- the gas-phase reaction CH3CH2SH + SiF(OSiH3)3 → HF + Si(OSiH3)3(SCH2CH3), second reactant: a molecular model of a fluoride; surface modeled: silica: ωB97X-D3(BJ) H–S bond distance (reacting bond, first reactant) 1.34 Å, Mayer bond order of the reacting H-S bond in the first reactant 0.97, internuclear distance of the reacting Si–F bond in the second reactant 1.58 Å, Mayer bond order of the second reactant's reacting silicon–fluorine bond 1.22, Hirshfeld charge q(Si) at the reaction centre of the second reactant 0.63 e
- the product complex of the gas-phase reaction CH3CH2SH + Si(OH)3(Si(OH)3) → SiH(OH)3 + Si(OH)3(SCH2CH3), singlet; second reactant: a molecular model of an oxygen vacancy, which is an Si-Si bond; surface modeled: silica: ωB97X-D3(BJ) H-S bond length (bond that breaks during the reaction) 3.42 Å, Mayer bond order of the H–S bond broken in the reaction 0.00, breaking Si–Si bond length 4.10 Å, Mayer BO for the Si-Si bond that undergoes cleavage 0.00, H–Si separation for the bond created by the reaction 1.47 Å, bond order (Mayer) of the H–Si bond formed on going from reactants to products 0.97